First-principles data

crystal & symmetry & functional & absorption of a small sphere in water (400 to 700 nm) [μm²/μm³] & absorption of a small sphere in water (700 to 1350 nm) [μm²/μm³] \\
\hline
SrLa$_{5}$As$_{6}$ & C2/m & r²SCAN+rVV10 & 12 & 8.0 \\
Pd5Cu2Te & I4/mmm & r²SCAN & 18 & 4.0 \\
Ti3AuIn2 & P4/mmm & r²SCAN & 16 & 5.3 \\
Nb4VRu5 & P4/mmm & r²SCAN & 7.5 & 4.2 \\
Cu$_{2}$Si$_{2}$AsP$_{3}$ & C2 & r²SCAN & 12 & 15 \\
LaCu2ZnGa & I-4m2 & r²SCAN & 24 & 4.1 \\
In$_{2}$Rh$_{2}$O$_{7}$ & Fd$\bar{3}$m & r²SCAN & 2.9 & 5.8 \\
Sr3Zn2Bi4 & C2/m & r²SCAN+rVV10 & 8.5 & 2.7 \\
Ca$_{2}$NiCuN & P4/mmm & r²SCAN & 26 & 5.6 \\
Ca$_{2}$Au$_{5}$Zn$_{4}$ & Immm & r²SCAN & 25 & 3.7 \\
Ca$_{2}$GeSi$_{2}$ & C2/m & r²SCAN & 13 & 5.9 \\
Ho2RuB6 & Pbam & r²SCAN & 11 & 2.9 \\
Sr2PdPt & P21/m & r²SCAN & 18 & 6.9 \\
Pt8Sn & I4/mmm & r²SCAN & 15 & 3.5 \\
Ca$_{2}$Pd$_{3}$As$_{3}$ & Immm & r²SCAN & 18 & 9.1 \\
Sr2Bi4Sb & Fmmm & r²SCAN+rVV10 & 25 & 2.7 \\
Mg2Ni3Ga & P63/mmc & r²SCAN & 21 & 4.3 \\
Sr$_{3}$Au$_{4}$Sb$_{2}$ & C2/m & r²SCAN+rVV10 & 18 & 6.2 \\
TiMoCr$_{4}$ & F$\bar{4}$3m & r²SCAN & 7.7 & 2.4 \\
Sc$_{2}$PdS & Cmcm & r²SCAN & 20 & 9.2 \\
Pt$_{9}$Si$_{2}$Sb & P4/mmm & r²SCAN & 7.2 & 2.9 \\
ZrTaSi & Pnma & r²SCAN & 14 & 5.0 \\
SrCaLa$_{2}$Te$_{4}$ & P2/m & r²SCAN+rVV10 & 6.5 & 22 \\
Rb$_{3}$SnSb$_{3}$ & Cm & r²SCAN+rVV10 & 8.7 & 1.6 \\